1. HfTiSe₄ (#12), freestanding sheet, 2 layers: rev-vdW-DF2 density of states within about 0.2 eV of the Fermi energy 0.188 states/eV per atom
2. CdHgZnTe₃ (11-20) surface (#156), 6.7 Å film: PET-OMAD-S (machine-learned potential) specific surface energy 0.24 J/m²
3. SnZnSSe, Cd substituting for Zn in a sheet, 1 in 9: HSE06 (remark: doubtful) electron affinity 3.69 eV
4. Ba₂LaRuO₆ (#2), magnesium substitutional on lanthanum (MgLa), 1 in 4: HSE06 (remark: not the ground state) calculated largest eigenvalue gap in the neighborhood of the Fermi level 1.424 eV, calculated HOMO-LUMO gap 0.000 eV, total magnetic moment per cell 11 μ_B
5. Mg₆Zn₂SeS₅Te₂ (#42): r2SCAN m_e* 0.26 m₀
6. HgAl₂SeTe₃ (#1), antimony substitutional on selenium (SbSe), 1 in 5: PBEsol (remark: doubtful) ΔE_sub 1.94 eV
7. SrPd₂GaSi (#129): HSE03 density of states within about 0.2 eV of the Fermi energy 0.523 states/eV per atom
8. Ba2CaScTi2O9 (P-3m1): r2SCAN ρ 5.141 g/cm3, average nearest-neighbour interatomic distance 2.128 Å, unit cell dimension a 5.666 Å, c lattice constant 6.963 Å, Ba–neighbour distance averaged over the 12 closest atoms 2.855 Å, Ca–neighbour distance averaged over the 12 closest atoms 2.802 Å
9. ZrTi₇Se₈ (#8): GFN1-xTB (tight binding) density of states within about 0.4 eV of the Fermi energy 3.153 states/eV per atom
10. HgPbSSe (#10): PBEsol cell volume per atom 33.9 A^3/atom
11. Zn3S2Se (Cmc21), (110) surface, 3.8 Å film: HSE06 VBM depth below vacuum 6.86 eV
12. Sn₅S₆Se₄ (#12), freestanding sheet, 1 layer: r2SCAN+D3(BJ) VBM depth below vacuum 6.49 eV